Calculated properties

r²SCAN run on CuZr2N2S2 (space group R3m), (10-14) surface finished: surface energy = 0.85 J/m²
r²SCAN run on SrCoGe₃(112) surface (space group I4mm), spin-restricted finished: surface energy = 0.96 J/m²